DFT results

formula & symmetry & case & method & remark & density of states within about 0.4 eV of the Fermi level [states/eV per atom] \\
\hline
Ni3Ti-type TiPd$_3$ & - & Nb$_{\mathrm{Ti}}$ center (site 1 of 2), 1 in every 12 substituted & r2SCAN & - & 0.504 \\
Al$_3$N$_2$As & I$\bar{4}$m2 & Se$_{\mathrm{As}}$ center, -0.75% biaxial strain in the (001) plane (indexed on the ordered cell), 11.1% Se doping & HSE06 & - & 0.071 \\
L12 Pt$_3$In & Pm$\bar{3}$m & - & TASK & - & 0.634 \\
TiBi4 & C2/c & Zr substituting for Ti, 1 in 6 & r2SCAN & - & 0.722 \\
Ti$_2$Sn & P6$_3$/mmc & Y$_{\mathrm{Sn}}$ center, 1 in every 12 substituted & PBEsol & doubtful: the average over energy may be far from the value at the Fermi level itself, and can even change the other way & 0.998 \\
La$_6$CoTe$_2$ & P31m & Ba$_{\mathrm{La}}$ center (13-fold site), 1 in every 18 substituted & PBEsol & - & 1.043 \\
ordered Ba$_{0.25}$Ca$_{0.75}$Al$_2$ & P3m1 & - & r2SCAN & - & 0.461 \\
YCuAs$_2$ & C2/m & - & PBEsol & - & 0.209 \\